r2SCAN with spin-orbit coupling run on Ga2SnTe in I-42d finished: E_inv (r2SCAN, negative for inverted bands) = 0.21 eV